Simulation summary

With optB88-vdW, we obtain for hexagonal Ni$_{2}$SnBi (P$\bar{6}$m2, #187) (1 + 1 superlattice) (remark: doubtful: it includes the strain energy of another functional's geometry) an enthalpy of formation of -0.1 eV per atom. Calculations on orthorhombic ScNbO$_{4}$ (Cmmm, #65) with MACE-MPA-0 (machine-learned potential) yield an enthalpy of formation of -3.1 eV per atom. With PBE, we obtain for a freestanding sheet of NbSe$_{2}$ (remark: doubtful: it includes the strain energy of another functional's geometry) an enthalpy of formation of -0.9 eV per atom. Calculations on monoclinic Ni$_{4}$SiGe$_{3}$ (Pm, #6) with PBEsol yield an enthalpy of formation of -0.4 eV per atom.